Computed values

AlCl3 adsorbed on hydroxylated wurtzite ZnO(0001), with 5.6 bridging OH per nm², coverage 0.92 per nm², intact | ωB97M-V//r2SCAN+rVV10 (remark: not checked against measurements; partly dissociated, with a bond stretched by over 18%; the slab has an unscreened polarization field; counts from the monomer, though the vapour can be largely dimers; at best metastable, as a reacted form is lower in r2SCAN+rVV10; a bond of the surface opens) | ΔE<sub>ads</sub> (negative means binding): -3.96 eV
gaseous SnEtCl2, name: dichloro(ethyl)tin | binary-encounter-Bethe (BEB) theory on Hartree-Fock orbitals with an ωB97M-V threshold (remark: not checked against measurements) | electron-impact ionisation rate coefficient for Maxwellian electrons at kT = 2 eV: 4e-16 m³/s | electron-impact ionisation rate coefficient for Maxwellian electrons at kT = 3 eV: 3.2e-15 m³/s | electron-impact ionisation rate coefficient for Maxwellian electrons at kT = 5 eV: 2.1e-14 m³/s | electron-impact ionisation rate coefficient for Maxwellian electrons at kT = 10 eV: 1.1e-13 m³/s
gas-phase dissociative electron attachment e⁻ + AsMe3 → AsMe2 + CH3⁻ | PBE0-D3(BJ)//ωB97X-D3(BJ) (remark: not checked against measurements) | thermochemical threshold E<sub>th</sub>(0 K): 2.76 eV
freestanding (001)-oriented Hf<sub>0.5</sub>Zr<sub>0.5</sub>O<sub>2</sub> thin film 8 cation layers thick, cut from the ferroelectric orthorhombic Pca2_1 phase, polar along c, Hf and Zr ordered in alternate layers, positive face with 2 adsorbed H<sub>2</sub>O minus 1 H⁺, negative face with 2 adsorbed H<sub>2</sub>O plus 1 H⁺, all per 26 Å² | HSE06 on r2SCAN+rVV10 geometries (remark: not checked against measurements; sensitive to the arrangement of H; the k-mesh can miss a band edge) | ionization potential of the positively poled surface: 6.75 eV | ionization potential (IP) of the negative polar face: 5.86 eV | depth of the conduction band minimum below the vacuum level of the positive polar face: 1.56 eV | electron affinity χ of the negatively poled surface: 0.68 eV | calculated energy band gap (counting any surface states): 5.2 eV
α-cristobalite SiO<sub>2</sub>(101) with 4.9 Q³ silanols/nm², surface O atom (bonded to Si; accepting an H bond from N, accepting an H bond from O; level with the adsorbate-free surface's top heavy atom) beside reacted Nb(NtBu)(NEt2)3 (turned into C16H41N4Nb (with H2 from the slab, on O)), adsorption density 0.61 nm⁻² | r2SCAN on r2SCAN+rVV10 geometries (remark: other products may be lower) | Bader charge on O in the ground state: -1.53 e | O Bader charge (core-hole state, incl. hole charge): -0.86 e
orthorhombic Hf<sub>0.5</sub>Zr<sub>0.5</sub>O<sub>2</sub> film between (001)-oriented tungsten electrodes, O atom (bonded to 2 Zr at 2.10 to 2.13 Å and 2 Hf at 2.15 to 2.35 Å; 4.4 Å into the orthorhombic Hf0.5Zr0.5O2 from the electrode's outer plane that the polarization points away from) in a stack | r2SCAN ΔSCF (remark: atoms' shifts narrowly missed their lab check; one small model of the interface; the oxide's binding energies are probably too high) | O 1s binding energy relative to the Fermi level, calibrated to one measured line: 531.66 eV
surface reaction NH<sub>3</sub>(ads) + F(ads) → NH<sub>2</sub>(ads) + HF(ads) on Co(0001) | r2SCAN+rVV10//rev-vdW-DF2 (remark: not checked against measurements) | ΔE<sub>r</sub> (each adsorbed species calculated separately): 1.14 eV
amorphous In-Ga-Zn oxide (In:Ga:Zn = 5:1:6), O atom (of those within 4 Å) whose 1s level changes most at an O vacancy (charge 0) | HSE06 on r2SCAN geometries (remark: such values missed their lab check; a learned potential made the glass; some sites may ionize in a larger cell; some sites include a lasting rearrangement of the glass) | mean magnitude of the ¹⁷O quadrupolar coupling constant C_Q over 15 sites: 3.16 MHz | smallest absolute ¹⁷O quadrupole coupling constant C_Q among 15 sites: 1.02 MHz | maximum magnitude of the ¹⁷O quadrupolar coupling constant C_Q over 15 sites: 5.81 MHz | 1σ scatter of absolute ¹⁷O C_Q values over 15 sites: 1.33 MHz
gaseous Ru(Si(OH)3)2(C6H6) | ωB97X-D3(BJ) | molecular dipole moment: 1.91 D
gas-phase dissociative ionization e⁻ + ZnMeI → ZnI + CH3⁺ + 2 e⁻ | CCSD(T)//ωB97X-D3(BJ) (remark: not checked against measurements) | thermochemical threshold E<sub>th</sub>(0 K): 12.96 eV
Re(0001) with 3.8 F per nm² on its terrace, etch step *ReF5 + *F → ReF6(g) (the Re is an adatom, and takes F from the terrace), 1.05 nm² cell | rev-vdW-DF2//r2SCAN+rVV10 (remark: not checked against measurements; a higher saddle may lie on the way; the open-shell product is less sure) | E<sub>a</sub>,overall (largest rise from any state to a later one, incl. desorption): 2.79 eV
tantalum disilicide (TaSi<sub>2</sub>) (space group #181), (11-21) facet, outer planes as cut: Si/TaSi/TaSi2/TaSi at depths of 0.0/0.1/0.4/0.8 Å | rev-vdW-DF2 (remark: not checked against measurements) | γ<sub>surf</sub>: 2.2 J/m2
amorphous HfO2 with 6.7 OH per nm², reaction tBuCOOH → O2CtBu* + H* (by O-H scission; tBuCOOH = pivalic acid), 1.19 nm² cell, gas at 10 Pa | transition-state theory on rev-vdW-DF2//r2SCAN+rVV10 (remark: this method missed its lab check on sticking probabilities; a lower path may exist; an unconfirmed saddle; one patch of a glass that a learned potential made; other bonds change too; the product can fall back, so it assumes a further step that takes 1 s; with estimated vibrations) | log10 of the site-normalised net rate (s⁻¹) at 150 °C, parallel reactions not considered: 1.3 | log10 of the site-normalised net rate (s⁻¹) at 250 °C, parallel reactions not considered: -0.4 | log10 of the site-normalised net rate (s⁻¹) at 350 °C, parallel reactions not considered: -2.6 | log10 of the site-normalised net rate (s⁻¹) at 450 °C, parallel reactions not considered: -4.2
surface reaction CH<sub>3</sub>CCHC(CH)O(ads) + O(ads) → CH<sub>3</sub>CCHC(C)O(ads) + OH(ads) on Mo(321) | harmonic transition-state theory on RPBE//rev-vdW-DF2 | log10 of the forward rate constant in site⁻¹ s⁻¹ at 200 °C and unit coverages: 1.3 | log10 of the forward rate constant in site⁻¹ s⁻¹ at 300 °C and unit coverages: 3.3 | log10 of the forward rate constant in site⁻¹ s⁻¹ at 400 °C and unit coverages: 4.8 | log10 of the site-normalized backward rate constant in s⁻¹ at unit coverages, 300 °C: 1.8
AlH<sub>2</sub>Br* → AlHBr* + H* on the Al-terminated Al<sub>3</sub>Ta(110) surface | harmonic transition-state theory on RPBE//rev-vdW-DF2 | log10 of the rate constant of the forward reaction in s⁻¹ at 200 °C: 6.6 | log10 of the rate constant of the forward reaction in s⁻¹ at 300 °C: 7.9 | log10 of the rate constant of the forward reaction in s⁻¹ at 400 °C: 8.8 | log10 of the reactive sticking coefficient at 300 °C: 0.0
gas-phase protolysis Cu(iPr-amd) + N2H4 → Cu(NH2NH) + HiPr-amd, HiPr-amd: N,N'-diisopropylacetamidine, iPr-amd: N,N'-diisopropylacetamidinate | transition-state theory with Eckart tunneling on r2SCAN-D4//ωB97X-D3(BJ) (remark: the same calculation in ωB97M-V missed its lab check on rates; in ωB97M-V at 300 °C it's limited by the products' separation, so only an upper bound; overstated, as the saddle lies below the reactants; the pair may be trapped as a complex) | log10(k<sub>∞</sub>/cm³ molecule⁻¹ s⁻¹) at 100 °C: -16.3 | log10(k<sub>∞</sub>/cm³ molecule⁻¹ s⁻¹) at 200 °C: -14.5 | log10(k<sub>∞</sub>/cm³ molecule⁻¹ s⁻¹) at 300 °C: -13.4 | log10(k<sub>∞</sub>/cm³ molecule⁻¹ s⁻¹) at 400 °C: -12.5